Within DFT (LDA), trigonal Ba2AlAu (P3m1) (on the lattice of Ba2MgAu) is found to have a computed energy band gap of 0.00 eV.
LaCu4Pd (F-43m) (on the lattice of LaPt4Pd) was studied in TM, where its computed energy band gap equals 0.00 eV.
orthorhombic Ba2SnO4 (Pbam) was studied in AM05, where its computed energy band gap equals 2.14 eV.
Within GW (G₀W₀@r2SCAN), triclinic K4PdP2S8 (P-1) is found to have a computed energy band gap of 3.68 eV.
Within r2SCAN+D3(BJ), CdHgZn2Se4 (P3m1) (at 6 GPa) is found to have a computed energy band gap of 0.81 eV.
cubic LiHfIrSn (F-43m) was studied in DFT-HSE06, where its computed energy band gap equals 2.33 eV.
Within DFT-HSE06, hexagonal Ti2ZrC (P63/mmc) is found to have a computed energy band gap of 0.00 eV.
tetragonal ZnHfN2 (I-42d) was studied in DFT-HSE06, where its computed energy band gap equals 3.25 eV.